Simulation summary

calcium lead platinum oxide CaPbPt6O8 (space group Pm-3) | MACE-MPA-0 (machine-learned potential) | formation energy: -0.9 eV/atom
Re-Au-Zn compound ReAuZn2 (space group P4/mmm) | PET-OMat-S (machine-learned potential) | formation energy: 0.1 eV/atom